Calculated properties

surface reaction MoO₂Cl₂_ads → MoOCl₂_ads + O_ads on Mo(321) with 10.8 × 10¹⁴ cm⁻² of preadsorbed H, 1.11 nm² cell; optB88-vdW//rev-vdW-DF2 (remark: the same calculation in rev-vdW-DF2 missed its lab check on clean surfaces' barriers; a pose with a barely broken bond is lower; an adsorbed state may be short-lived; it may split as it lands; the layer rearranges into a higher form than its reference, and a lower one may exist); activation energy (Ea) relative to the adsorbed reactant state 0.44 eV
Be/Zr co-substituted wurtzite GaN with cation-site fractions of 16.7% Be and 16.7% Zr, stress-free, one quasi-random Ga32Be8Zr8N48 cell; r2SCAN+rVV10; mean BEC of N perpendicular to c -2.75 e; Z*33(N), mean, with axis 3 along c -2.94 e
adsorbed CHC(CF₃)O on Cu(111); RPBE//rev-vdW-DF2 (remark: the same calculation in rev-vdW-DF2 missed its lab check); E_f (vs. CH₄(g), H₂O(g), HF(g), H₂(g)) 7.17 eV
gas-phase proton-transfer reaction SnCl₂ + HCOOH → Sn(HCOO)Cl + HCl; ωB97X-D3(BJ); molar activation entropy from infinitely separated reactants along the singlet reaction path at 1 bar and 298 K -160.0 J/(mol K); ZPE(TS) − ΣZPE(isolated reactants) for the singlet path -7.3 kJ/mol
gaseous CH4; PBE0-D3(BJ); d(C-H) 1.09 Å
titanium atom replacing zirconium in a free-standing 1T-ZrS₂ monolayer; dielectric-dependent range-separated hybrid r2SCAN; favored charge state with the Fermi energy at the gap centre 0.00 e; upper limit of the stable charge-state range 2 e; smallest stable q (signed) -1 e
otherwise bare GaAs(110), reaction PH2* → PH* + H* (decomposition of an adsorbed fragment; the group's H moves to a surface As atom that is three or more bonds from its site, and its P atom bonds to a surface Ga atom that is two bonds from its site) at two bonded surface atoms (Ga-PH2 and As-H), 1.35 nm² cell; transition-state theory on HSE06-D3(BJ)//r2SCAN+rVV10 (remark: r2SCAN+rVV10 missed its lab check on barriers); log10 of the rate constant in s⁻¹ at 400 °C -1.2; log10 of the rate constant in s⁻¹ at 550 °C 1.2; log10 of the rate constant in s⁻¹ at 700 °C 2.8
IGZO (space group P2/m, monoclinic), vacancy–vacancy complex (V_Zn–V_Zn), Ga and Zn ordered in rows, charge -1, spin 1/2, about C1 symmetry, nucleus: Ga with 4 O at 1.83 to 1.88 Å, 3.96 Å from the atom with the most spin; DD-PBE0 on HSE06 geometries; CQ(⁶⁹Ga) -24.4 MHz; spin density integrated over the atom's Voronoi cell 0.000 electrons
CH₂CHC* → CHCHC* + H* on Ru(101̄1); rev-vdW-DF2 (remark: not checked against measurements); ΔEr (each adsorbed species calculated separately) -0.39 eV
F-terminated β-Ga₂O₃(010) (11.6 F/nm²), reaction Ga* + F* + iPrOH(g) → Ga(OiPr)* + HF(g) at a top Ga atom (originally bonded to 3 F and 2 O), 1.37 nm² cell; rev-vdW-DF2//r2SCAN+rVV10 (remark: not checked against measurements; the surface is metastable, as it has a lower form); reaction energy of ligand uptake -0.49 eV
W(110) (clean surface), reaction MoCl5 → MoCl4* + Cl* at a full inhibitor layer of 1-hexene (bound by BuCHCH2 → C6H11* + ½ H2; 3.4 per nm²), 1.48 nm² cell; r2SCAN+rVV10 (remark: not checked against measurements; from a constrained structure, not a true saddle; the inhibitors move aside, over an unknown barrier; the top may be a constrained point on the way into the layer); apparent barrier (transition state vs. separated reactants) -1.60 eV; change in transition-state energy due to the inhibitor (inhibited − uninhibited, most favorable site on each) 5.16 eV
neon–sulfur neutral-atom pair in isolation, lowest electronic state found, positive if the S end is positive; scalar-relativistic r2SCAN; electric dipole moment μ(r = 0.8 Å) -5.20 D; electric dipole moment μ(r = 0.9 Å) -5.18 D; electric dipole moment μ(r = 1 Å) -4.91 D; electric dipole moment μ(r = 1.1 Å) -4.52 D; electric dipole moment μ(r = 1.2 Å) -4.09 D; electric dipole moment μ(r = 1.3 Å) -3.65 D
the gas-phase dissociative electron attachment e⁻ + GeClBr2 → GeBr2 + Cl⁻; B2GP-PLYP-D3(BJ)//ωB97X-D3(BJ) (remark: not checked against measurements); 0 K thermochemical threshold energy -1.50 eV
the reaction Co(PF3)4* → Co(PF3)3* + PF3* on Co/Si-terminated CoSi(100); optB88-vdW//rev-vdW-DF2 (remark: this method puts whole depositions too far uphill); ΔEr (each adsorbed species calculated separately) -2.27 eV
Ti adatom on free-standing monolayer SnO; r2SCAN+rVV10 (remark: the electrons may not be bound; the same atoms are lower as another defect; an unsure charge correction; such values missed their lab check); trap level Et − Ev (0/2-) 3.92 eV; trap depth Ec − Et (0/2-) -0.50 eV; ε(0/-2) vs. vacuum -1.93 eV
t-ZrO₂:Gd (P42/nmc) with 6.25% Gd on the cation sublattice and 1.56% charge-compensating V_O on the O sublattice, stress-free, one quasi-random Zr30Gd2O63 cell; HSE (remark: not checked against measurements); shortest cell edge in the pseudocubic setting 5.096 Å; intermediate pseudo-cubic cell parameter 5.104 Å; largest of the three pseudocubic cell lengths 5.187 Å
HfNiP (space group Pnma, orthorhombic), r2SCAN structure, axes b < a < c; r²SCAN; resistivity–mean free path product for transport along a, constant-λ approximation 15.0 ×10⁻¹⁶ Ω m²; product of bulk resistivity and electron mean free path for current along b, with constant mean free path 28.6 ×10⁻¹⁶ Ω m²; ρ₀λ product along c (constant mean free path approximation) 22.7 ×10⁻¹⁶ Ω m²; constant-mean-free-path ρλ (harmonic mean over the three principal axes) 20.6 ×10⁻¹⁶ Ω m²
Al₃Hf (space group I4/mmm, tetragonal), chemical (antisite) disorder, D022 structure, long-range order parameter 0.75, where 1 is ordered and 0 random, atoms at rest, averaged over directions; r2SCAN + Kubo-Greenwood on PBEsol geometries (remark: not checked against measurements; spin-orbit coupling, which is left out, would probably raise it); residual resistivity ρ0 130 μΩ-cm
gold–lead neutral-atom pair in isolation, lowest electronic state found, relative to the separate atoms; scalar-relativistic MP2 (remark: not checked against measurements; lacks spin-orbit coupling, which matters here); interatomic potential at 2 Å 1.551 eV; interatomic potential at 2.2 Å -1.537 eV; interatomic potential at 2.4 Å -2.566 eV
gaseous styrene; CCSD(T)//ωB97X-D3(BJ); ionisation energy (vertical) 8.64 eV; IE_ad 8.45 eV
aqueous-phase F⁻ attack that cleaves the Si–N bond of the SiN_x model cluster Si(OH)F₂-NHSiH₃, 3 further explicit waters, etchant at 1 mol/L, associative path; PBE0-D3(BJ)/SMD//B3LYP-D4 (remark: this method missed its lab check; the change with temperature is unreliable; ωB97M-V's Si-N barriers are far below those from measured etch rates); log₁₀(k_TST/s⁻¹) per bond (80 °C, [etchant] = 1 M) 3.7
Ga-Zn-O in the amorphous phase (Ga:Zn at. ratio 1:1), O atom (bonded to 1 Ga and 2 Zn; 2.88 Å from the defect) at an O vacancy holding one H (charge +1; as H on metal; the missing O was bonded to 2 Ga and 2 Zn; nearest metals Zn at 1.8 Å, Zn at 2.0 Å, Ga at 2.5 Å, Zn at 3.0 Å and Ga at 3.0 Å); LAK on r2SCAN geometries (remark: such values missed their lab check; a learned potential made the glass); NQCC C_Q for ¹⁷O 4.74 MHz
CH₂ adsorbed on an aluminum-terminated γ-TiAl(110) slab; RPBE//rev-vdW-DF2 (remark: the same calculation in rev-vdW-DF2 missed its lab check); formation energy relative to CH₄(g) and H₂(g) 1.02 eV
t-Hf₀.₅Zr₀.₅O₂:Al (P42/nmc) with 6.25% Al on the cation sublattice and 1.56% charge-compensating V_O on the O sublattice, clamped to the polar phase's (001) plane at -2% biaxial strain, in its own lowest orientation, one quasi-random Hf15Zr15Al2O63 cell; r2SCAN+rVV10; V/N_cation 32.17 Å³; (σxx + σyy)/2 with z along the plane normal, tensile positive -8.4 GPa